Q: What does r2SCAN+rVV10 give for KNaSi₁₀O₂₁ (space group P2/c)?
A: The volume is 13.5 A^3/atom.